Computed values

Formula	Symmetry	System	Method	Result
orthorhombic Mg₂SnZnO₄	Pmm2	Cu at the Zn position (CuZn), 1 in 4	mBEEF	total spin moment m_s of the cell 1 μB; largest local spin magnetic moment μ_spin 0.520 μB
orthorhombic Ta₅Ru₆Ni	Immm	(001) slab, 12.8 Å film	HSE06	density of states within about 0.2 eV of the Fermi energy 0.409 states/eV per atom